TiAuCu$_{2}$ (Fm-3m) by PBEsol (remark: doubtful: the cell and its end members may not have kept one structure) → energy relative to the composition-weighted average of AuCu and TiCu in their P4/mmm forms -155.7 meV/atom